{"compound": "KPtO6I", "space_group": "P312", "method": "MS-PBEl", "remark": "doubtful", "CBM effective mass [m0]": 2.42}
{"compound": "Pb2CdSe2Te", "space_group": "P-3m1", "method": "TASK", "remark": "doubtful", "CBM effective mass [m0]": 0.19}
{"compound": "Pb4STeSe2", "space_group": "P2_1/m", "method": "r²SCAN", "remark": "doubtful", "CBM effective mass [m0]": 0.16}
{"compound": "SrMnF6", "space_group": "R-3m", "method": "r²SCAN", "remark": "doubtful", "CBM effective mass [m0]": 2.24}
{"compound": "Ra2TlTaO6", "space_group": "Fm-3m", "method": "HSE", "CBM effective mass [m0]": 0.34}
{"compound": "InRhF6", "space_group": "C2/m", "system": "2D form, layer count 3", "method": "optB88-vdW", "CBM effective mass [m0]": 2.89}
{"compound": "Tl3Sb2AsTe6", "space_group": "C2/m", "method": "HSE", "CBM effective mass [m0]": 0.11}
{"compound": "Bi2S2Se", "space_group": "R-3m", "method": "rVV10", "CBM effective mass [m0]": 0.16}
{"compound": "BaScCuTe3", "space_group": "P2_1/m", "method": "mBEEF", "CBM effective mass [m0]": 0.58}
{"compound": "Al5AsP3Sb", "space_group": "Cm", "method": "r²SCAN", "remark": "doubtful", "CBM effective mass [m0]": 0.32}
{"compound": "Cs2InBr4Cl", "space_group": "I4mm", "method": "r²SCAN", "CBM effective mass [m0]": 0.57}
{"compound": "SbTeBr", "space_group": "P3m1", "system": "2D form, layer number N = 1", "method": "r2SCAN+D3(BJ)", "CBM effective mass [m0]": 0.16}